DFT results

Formula	Symmetry	Functional	Remark	Result
monoclinic sodium yttrium sulfate (NaY(SO4)2)	P21/m, no. 11	r2SCAN	-	square root of the a-axis mean-square displacement of S at 298 K 0.086 angstrom; u_rms(S) along b at 298 K 0.087 angstrom; root mean square atomic displacement (S, ∥ c, 298 K) 0.088 angstrom; square root of the a-axis mean-square displacement of O at 298 K 0.114 angstrom; u_rms(O) along b at 298 K 0.119 angstrom; root mean square atomic displacement (O, ∥ c, 298 K) 0.115 angstrom
monoclinic hafnium tetrafluoride (HfF4)	P21/c, no. 14	r2SCAN	without LO-TO splitting	highest Γ-point phonon frequency 664 cm^-1